DFT results

Task: estimate the DFT (PBEsol) result for RuCoSi2 (space group P4/mmm) (+3% biaxial strain in the (001) plane, other dimensions held).
Answer: average nearest-neighbour interatomic distance 2.486 angstrom, d$_{min}$(Ru–first shell) 2.556 angstrom and longest Ru bond length in the first coordination shell 2.962 angstrom

Q: What does DFT (PBEsol) give for an isolated sheet of NbHfSe$_3$Te?
A: The average nearest-neighbour interatomic distance is 2.638 angstrom, the z$_{max}$ − z$_{min}$ of the atomic positions is 3.490 angstrom, the unit-cell edge length a is 3.580 angstrom, the unit-cell edge length b is 6.246 angstrom and the average nearest-neighbor distance at the 6-coordinate Nb site is 2.667 angstrom.

Task: estimate the DFT (PBEsol) result for Al$_2$GaAs$_3$ (space group P3m1) (on the lattice of GaAl2P3).
Answer: average nearest-neighbour interatomic distance 2.363 angstrom and average nearest-neighbor distance at the 4-coordinate As site 2.364 angstrom

Q: What does DFT (PBEsol) give for Mn2FeCo (space group P4/mmm) (+2% uniaxial strain along [001], other dimensions held)?
A: The average nearest-neighbour interatomic distance is 2.427 angstrom, the d$_{min}$(Fe–first shell) is 2.422 angstrom and the longest Fe bond length in the first coordination shell is 2.422 angstrom.

Task: estimate the DFT (PBE) result for K2SnTe3 (space group Cmce) (-2.25% biaxial strain in the (010) plane, other dimensions held).
Answer: average nearest-neighbour interatomic distance 3.037 angstrom, d$_{min}$(Sn–first shell) 2.768 angstrom and longest Sn bond length in the first coordination shell 2.859 angstrom

Q: What does DFT (PBEsol) give for Hf3ZrC4 (space group P4/mmm) (on the lattice of Hf3TiC4)?
A: The average nearest-neighbour interatomic distance is 2.259 angstrom and the average nearest-neighbor distance at the 6-coordinate Zr site is 2.275 angstrom.

Q: What does DFT (PBEsol) give for indium(III) nitride (-1.5% uniaxial strain along [0001], other dimensions held)?
A: The average nearest-neighbour interatomic distance is 2.144 angstrom, the d$_{min}$(N–first shell) is 2.144 angstrom and the longest N bond length in the first coordination shell is 2.149 angstrom.

Task: estimate the DFT (PBEsol) result for a sheet of FeCl2 (remark: doubtful: the cells may be in different spin or electronic states, so their differences needn't come from the stated change).
Answer: average nearest-neighbour interatomic distance 2.422 angstrom, z$_{max}$ − z$_{min}$ of the atomic positions 2.804 angstrom, unit-cell edge length a 3.421 angstrom and average nearest-neighbor distance at the 6-coordinate Fe site 2.422 angstrom

Task: estimate the DFT (PBEsol) result for SnAl7 (space group P4/mmm) (on the lattice of GaAl7).
Answer: average nearest-neighbour interatomic distance 2.783 angstrom and average nearest-neighbor distance at the 12-coordinate Sn site 2.891 angstrom

Q: What does DFT (PBEsol) give for beta-bismuth fluoride (remark: doubtful)?
A: The average nearest-neighbour interatomic distance is 2.358 angstrom and the smallest separation between any bismuth atom and another atom is 2.352 angstrom.

Q: What does DFT (PBEsol) give for TiZr$_3$Hf$_2$N$_6$ (space group Cm) (+1.5% biaxial strain in the (001) plane, other dimensions held)?
A: The average nearest-neighbour interatomic distance is 2.223 angstrom, the d$_{min}$(N–first shell) is 2.188 angstrom and the longest N bond length in the first coordination shell is 2.326 angstrom.

Task: estimate the DFT (PBEsol) result for PdCo$_2$ (space group Immm) (+3% biaxial strain in the (001) plane, other dimensions held).
Answer: average nearest-neighbour interatomic distance 2.536 angstrom, d$_{min}$(Pd–first shell) 2.560 angstrom and longest Pd bond length in the first coordination shell 2.667 angstrom

Task: estimate the r2SCAN+D3(BJ) result for ReWS$_2$Se$_2$ (space group P$\bar{6}$m2) (+2.25% biaxial strain in the (0001) plane, other dimensions held).
Answer: average nearest-neighbour interatomic distance 2.471 angstrom, d$_{min}$(W–first shell) 2.428 angstrom and longest W bond length in the first coordination shell 2.428 angstrom

Task: estimate the DFT (PBEsol) result for ordered SnS$_{0.5}$Se$_{0.5}$ (space group R$\bar{3}$m) (on the lattice of Pb2SSe).
Answer: average nearest-neighbour interatomic distance 2.981 angstrom and average nearest-neighbor distance at the 6-coordinate Sn site 3.001 angstrom

Task: estimate the DFT (PBEsol) result for a sheet of MoSe2 (+2% uniaxial strain in its plane, at right angles to a shortest lattice vector, other dimensions held).
Answer: average nearest-neighbour interatomic distance 2.518 angstrom, z$_{max}$ − z$_{min}$ of the atomic positions 3.305 angstrom, d$_{min}$(Mo–first shell) 2.518 angstrom and longest Mo bond length in the first coordination shell 2.530 angstrom

Q: What does DFT (PBEsol) give for Ni$_4$YTb (space group F$\bar{4}$3m) (+2% biaxial strain in the (001) plane, other dimensions held)?
A: The average nearest-neighbour interatomic distance is 2.653 angstrom, the d$_{min}$(Tb–first shell) is 2.932 angstrom and the longest Tb bond length in the first coordination shell is 3.094 angstrom.